First-principles data

With B2GP-PLYP-D3(BJ)//ωB97X-D3(BJ), we obtain for GaH(g) + e⁻ → Ga(g) + H⁻(g) (remark: not checked against measurements) a thermochemical reaction threshold ΔE(0 K) of 2.21 eV.

Calculations on a surface Cu atom (bonded to 9 Cu, and to Ge of the adsorbate; 0.1 Å below the adsorbate-free surface's top heavy atom) beside reacted GeBr4 (split into Br2Ge (on Cu) and 2 × Br (on Cu)) on bare Cu(111) surface (at a coverage of 1.14/nm²) with r2SCAN ΔSCF on r2SCAN+rVV10 geometries (remark: its lab check passed, but had no case like this; other products may be lower) yield a Cu 2p3/2 core-level binding energy (CLBE, Fermi-level reference, aligned to one measured peak) of 933.12 eV, a Cu 2p3/2 binding energy shift relative to the substrate peak of 0.32 eV, an initial-state contribution to the Cu 2p3/2 core-level shift relative to the substrate peak of 0.42 eV and a Cu 2p3/2 XPS shift due to final-state effects, measured from the substrate's own peak of -0.10 eV.

Calculations on the Σ11 (77-1)/(-5-57)[1-10] asymmetric tilt grain boundary in rock-salt MgO with r2SCAN yield a shortest Mg-Mg distance of 2.50 angstrom, a minimum interatomic distance between Mg and O of 1.86 angstrom and a shortest O-O distance of 2.68 angstrom.

Calculations on HCl on clean Ni(100) (coverage 1.04 per nm², reacted: split into Cl (on Ni) and H (on Ni), 1 Cl-H bond opened) with RPBE (remark: the same calculation in r2SCAN+rVV10 missed its lab check; other products may be lower) yield a reactive chemisorption energy, gas-phase reference (negative = exothermic) of -1.49 eV.

Calculations on NaTl-type LiGa (relaxed using the r2SCAN functional) with r2SCAN + Boltzmann transport with a constant mean free path (remark: this method missed its lab check; may not be converged; the bands' parts of the mean Hall coefficient nearly cancel, so unequal scattering could change even its sign) yield a low-field Hall coefficient R0 at T = 295 K of 8.66 ×10⁻¹⁰ m³/C.

Calculations on a neutral C atom on Si's site in clean Si(001)-2×1, strained by −1.5% in its plane (slab area 2.29 nm² per cell) with r2SCAN+rVV10 yield a mean length of the C atom's bonds to the host (in the top atomic layer) of 1.84 Å, a mean length of the C atom's bonds to the host (in the second atomic layer) of 1.97 Å, a mean length of the C atom's bonds to the host (in the third atomic layer (between the dimer rows)) of 2.00 Å, a mean length of the C atom's bonds to the host (in the third atomic layer (under a dimer row)) of 1.95 Å, a mean length of the C atom's bonds to the host (in the fourth atomic layer (between the dimer rows)) of 2.01 Å and a mean length of the C atom's bonds to the host (in the fourth atomic layer (under a dimer row)) of 1.96 Å.

Calculations on the reaction SiCl2(g) + Cl* → SiCl3* (insertion in a surface bond) at a surface Ge atom on chlorine-covered germanium (111) surface (periodic surface cell, 1.25 nm²) with r2SCAN+rVV10 (remark: not checked against measurements) yield an adsorption energy prior to reaction, negative for binding of -0.28 eV and an E(product) − E(separated reactants) of -1.69 eV.

With transition-state theory on r2SCAN+rVV10, we obtain for the reaction O-H* + SiMe2(tBu)(NMe2) → O-SiMe2(tBu)* + HNMe2 (SiMe2(tBu)(NMe2) = (tert-butyl)(dimethylamino)dimethylsilane) on amorphous SiO2 with 4.1 OH per nm² (1.45 nm² cell, gas at 10 Pa) (remark: this method missed its lab check on sticking probabilities; a lower path may exist; one patch of a glass that a learned potential made; the slab has a lower form) an Arrhenius activation energy at 250 °C, relative to the adsorbed state of 0.83 eV, a log10 of the attempt frequency for reaction from the adsorbed state in s⁻¹ at 250 °C of 12.0, a log10 of the first-order rate constant for reaction of the adsorbed species, in s⁻¹, at 250 °C of 4.0, a log10 of the reverse rate constant in s⁻¹ at 250 °C of -2.0 and a log10 of the reaction probability at 250 °C of -6.1.

With LAK on r2SCAN geometries, we obtain for an O atom (bonded to 2 In, 1 Ga and 1 Zn; 3.53 Å from the defect) at an O vacancy (charge +2; the missing O was bonded to 3 In and 1 Ga; nearest metals In at 2.4 Å, In at 2.6 Å, Ga at 2.7 Å, In at 3.0 Å and Zn at 3.6 Å) in InGaZnO4 (amorphous, low density, 4.75 g/cm³) (remark: such values missed their lab check; a learned potential made the glass; the structure isn't a minimum in HSE06; includes a lasting rearrangement of the glass) an electric quadrupole coupling constant C_Q of the O-17 nucleus of 1.67 MHz.

With transition-state theory with Eckart tunneling on PW6B95-D3(BJ)//ωB97X-D3(BJ), we obtain for the gas-phase reaction of MoBr4 with NH3 giving the oxidative-addition product MoH(NH2)Br4 (remark: the same calculation in ωB97M-V missed its lab check on rates; needs a change of spin, so may be far slower; may be far slower at low pressure) a base-10 logarithm of the bimolecular rate constant in cm³ molecule⁻¹ s⁻¹ for the singlet path at 100 °C in the high-pressure limit of -36.3, a base-10 logarithm of the bimolecular rate constant in cm³ molecule⁻¹ s⁻¹ for the singlet path at 200 °C in the high-pressure limit of -31.4, a base-10 logarithm of the bimolecular rate constant in cm³ molecule⁻¹ s⁻¹ for the singlet path at 300 °C in the high-pressure limit of -28.2 and a base-10 logarithm of the bimolecular rate constant in cm³ molecule⁻¹ s⁻¹ for the singlet path at 400 °C in the high-pressure limit of -25.9.

With optB88-vdW//r2SCAN+rVV10, we obtain for tricarbonyl(2,3-dimethylbutadiene)ruthenium adsorbed on a full inhibitor layer of aniline (bound by aniline → C6H6N* + ½ H2; 1.9 per nm²), less one molecule per cell, on bare Ru(0001) (1.57 nm² cell) (remark: not checked against measurements) a molecular adsorption energy, E(surface + molecule) − E(surface) − E(molecule) of -3.51 eV.

Calculations on the initial uptake of (cyclopentadienyl)tris(dimethylamido)hafnium after the inhibitor acetylacetone (enol) (100 Pa; a full layer wherever it stays) on clean Ru(0001) surface versus an a-HfO2 surface with 6.7 OH groups per nm² (precursor partial pressure 10 Pa) with transition-state theory on r2SCAN+rVV10 (no better than guessing on published processes) (remark: this method missed its lab check on sticking probabilities; first steps on ideal surfaces, not a film's selectivity; one patch of a glass that a learned potential made; this approach missed its lab check on selectivity; uptake on HfO2 is rough) yield an orders of magnitude by which uptake on Ru(0001) is faster than on HfO2 at 150 °C of 24.0.

With r2SCAN+rVV10, we obtain for the reaction 2 SiC4H11O3* → SiC4H10O3* + C4H10 + SiH2O3* at a full inhibitor layer of butyltrihydroxysilane (bound by Si(nBu)(OH)3 → SiC4H11O3* + ½ H2; 5.4 per nm²) on pristine W(110) (simulation cell cross-section 1.48 nm²) (remark: other bonds change too) a q_Bader of the reacting W atom at the transition state of 0.30 e, a q_Bader of the reacting Si atom at the transition state of 2.60 e and a q_Bader of the reacting C atom at the transition state of -0.51 e.

With HSE06 ΔSCF on r2SCAN geometries, we obtain for substitutional S on the O site (S_O) in ordered Hf0.5Zr0.5O2 [Pc] (polar orthorhombic phase, Hf and Zr in alternate (001) planes, charge 0, on the O site with 2 Hf at 2.04 to 2.14 Å and 1 Zr at 2.17 Å, atom: Hf with 6 O at 2.06 to 2.24 Å and 1 S at 2.35 Å, 2.4 Å from the defect) (remark: such values missed their lab check, which had only other elements; the frozen core may make Hf's shifts 10 to 20% too large) a ΔEB(Hf 4f) relative to the perfect crystal of -0.41 eV.

With HSE06 on r2SCAN geometries, we obtain for an O atom (bonded to 3 In and 1 Zn at 2.07 to 2.35 Å) in amorphous In-Ga-Zn-O (In:Ga:Zn = 2:1:1) (pristine, quenched model 5) (remark: such values missed their lab check; a learned potential made the glass) an electric quadrupole coupling constant C_Q of the O-17 nucleus of -3.05 MHz.

Calculations on an O atom (bonded to 1 In and 2 Ga at 1.80 to 2.06 Å) in amorphous In-Ga mixed oxide with a molar In-to-Ga ratio of 1:1 (pristine, quenched model 4) with LAK on r2SCAN geometries (remark: such values missed their lab check; a learned potential made the glass) yield an electric quadrupole coupling constant C_Q of the O-17 nucleus of 4.60 MHz.